First-principles data

tavorite-type LiMg(SO<sub>4</sub>)F by DFT (r2SCAN) → elastic modulus c<sub>24</sub> 8.9 GPa, elastic modulus c<sub>25</sub> 2.6 GPa, elastic modulus c<sub>26</sub> -10.2 GPa, elastic modulus c<sub>34</sub> -1.3 GPa, elastic modulus c<sub>35</sub> -7.8 GPa, elastic modulus c<sub>36</sub> -3.6 GPa
orthorhombic TaRuS<sub>4</sub> in Amm2 by r²SCAN+rVV10 → electric field gradient (EFG) V<sub>zz</sub> at ruthenium nuclei 1.88 ×10²¹ V/m², EFG asymmetry parameter η at the Ru site 0.99, magnitude of e²qQ/h at the Ru site 20.9 MHz, highest-frequency Ru NQR line 5.55 MHz, electric field gradient (EFG) V<sub>zz</sub> at tantalum nuclei -23.7 ×10²¹ V/m², EFG asymmetry parameter η at the Ta site 0.21
tetragonal Ba<sub>2</sub>SrAg<sub>2</sub> in P4/mbm by DFT (r2SCAN) → real part of the relative permittivity at 633 nm -7.2, imaginary dielectric function ε<sub>2</sub>(633 nm) 7.7
orthorhombic VWRhPt in Pmmm by DFT (r2SCAN) → CIELAB lightness L* 84, CIELAB a* -1, yellowness (b*) 4, C* (CIELAB color) 4
Ca3LaTl4 in R-3m by DFT (r2SCAN) → interband imaginary permittivity ε″ at 3 eV 7.4, interband imaginary permittivity ε″ at 5 eV 6.5
hexagonal Sc<sub>2</sub>ZrGa<sub>6</sub> in P6/mmm by DFT (r2SCAN) → K<sub>0</sub> 98 GPa
monoclinic CsHF<sub>3</sub> in P2<sub>1</sub>/c by DFT (r2SCAN) → average Bader charge of Cs 0.95 e, average Bader charge of H 0.73 e, average Bader charge of F -0.56 e
rhombohedral BaPb<sub>2</sub>(CO<sub>3</sub>)<sub>2</sub>F<sub>2</sub> in R-3m by r²SCAN+rVV10 → DOS effective mass m<sub>d</sub>* of the conduction band 6.1 m₀, conduction-band effective DOS at 300 K 3.8e+20 per cm³, spacing of the two lowest CBs 0.62 eV, hole effective mass m<sub>h</sub>* 1.4 m₀, hole density-of-states effective mass 12 m₀, effective valence band density of states (300 K) 1e+21 per cm³
tetragonal PrPoCl in P4/nmm by hybrid DFT (HSE06) (remark: 4f levels left out) → theoretical band gap 0.75 eV
chalcostibite CuSbS2 in Pnma by r²SCAN+rVV10 → in-plane electron mass 0.52 m₀, DOS effective mass m<sub>d</sub>* of the conduction band 2.1 m₀, conduction-band effective DOS at 300 K 7.8e+19 per cm³, spacing of the two lowest CBs 0.00 eV, hole effective mass m<sub>h</sub>* 2.3 m₀, in-plane effective mass of holes 2.0 m₀
SrCaLa2Se4 in P2/m by r²SCAN+rVV10 → DOS at the Fermi level 0.43 per eV per atom
monoclinic InSnF<sub>3</sub> in Cm by r²SCAN+rVV10 → elastic modulus c<sub>11</sub> 21.3 GPa, elastic modulus c<sub>12</sub> -8.5 GPa, elastic modulus c<sub>13</sub> 8.4 GPa, elastic modulus c<sub>22</sub> 57.4 GPa, elastic modulus c<sub>23</sub> 7.9 GPa, elastic modulus c<sub>33</sub> 14.8 GPa
Ti7As2S2 in Imm2 by DFT (r2SCAN) → plasma energy ħω_p 2.29 eV, Fermi velocity v<sub>F</sub> (rms) 2.45 ×10⁵ m/s, ρ<sub>0λ</sub> product 23.7 ×10⁻¹⁶ Ω m², plasma frequency along the direction where it is lowest 1.67 eV, maximum plasma energy ħω_p 2.67 eV, resistivity–mean free path product along the best axis 17.7 ×10⁻¹⁶ Ω m²
tetragonal Ag<sub>2</sub>AuSnS<sub>4</sub> in I-42m by DFT (r2SCAN) → ΔE<sub>f</sub> -0.17 eV per atom
trigonal FeSnSbO<sub>6</sub> in P-31c by r²SCAN+U shifted to the HSE06 gap → refractive index extrapolated to infinite wavelength 2.07, ε<sub>inf</sub> 4.29, refractive index at a wavelength of 589 nm 2.15, birefringence in the long-wavelength limit 0.055, birefringence at 589 nm 0.045, Abbe no. 18
La2GeMoO8 in I-4 by r²SCAN shifted to the HSE06 gap → refractive index extrapolated to infinite wavelength 2.05, ε<sub>inf</sub> 4.22, refractive index at a wavelength of 589 nm 2.11, birefringence in the long-wavelength limit 0.057, birefringence at 589 nm 0.067, Abbe no. 28